Calculations on the (110) surface of WCo3Al2 (P4/mmm) (7.7 Å film) with DFT-r2SCAN yield a mean distance to the closest neighbouring atom of 2.430 angstrom, a vertical distance between the film's topmost and bottommost nuclei of 6.177 angstrom and a minimum interatomic distance of 2.391 angstrom.
With DFT-r2SCAN, we obtain for the (001) facet of InSn2 (I4/mmm) (22.1 Å film) a mean distance to the closest neighbouring atom of 3.294 angstrom, a vertical distance between the film's topmost and bottommost nuclei of 19.73 angstrom and a minimum interatomic distance of 3.294 angstrom.
With DFT-HSE06, we obtain for the (11-20) facet of BaCeN2 (P63/mmc) (3.6 Å film) a mean distance to the closest neighbouring atom of 2.270 angstrom, a vertical distance between the film's topmost and bottommost nuclei of 2.311 angstrom and a minimum interatomic distance of 2.158 angstrom.
With DFT-r2SCAN, we obtain for the (100) facet of Zr2Rh2Au (P4/mbm) (11.0 Å film) a mean distance to the closest neighbouring atom of 2.711 angstrom, a vertical distance between the film's topmost and bottommost nuclei of 10.04 angstrom and a minimum interatomic distance of 2.635 angstrom.
With DFT-r2SCAN, we obtain for the (100) facet of ZrTiCu (I4mm) (9.2 Å film) a mean distance to the closest neighbouring atom of 2.680 angstrom, a vertical distance between the film's topmost and bottommost nuclei of 7.588 angstrom and a minimum interatomic distance of 2.554 angstrom.
With DFT-r2SCAN, we obtain for the (10-10) facet of MgYZn (P-62m) (19.3 Å film) a mean distance to the closest neighbouring atom of 2.884 angstrom, a vertical distance between the film's topmost and bottommost nuclei of 18.05 angstrom and a minimum interatomic distance of 2.761 angstrom.
Calculations on the (100) surface of Na2SrCoO4 (I-4) (11.4 Å film) with DFT-r2SCAN yield a mean distance to the closest neighbouring atom of 1.986 angstrom, a vertical distance between the film's topmost and bottommost nuclei of 10.32 angstrom and a minimum interatomic distance of 1.703 angstrom.
Calculations on the (010) facet of Ga2PSb (Cm) (4.1 Å film) with DFT-HSE06 yield a mean distance to the closest neighbouring atom of 2.381 angstrom, a vertical distance between the film's topmost and bottommost nuclei of 3.142 angstrom and a minimum interatomic distance of 2.292 angstrom.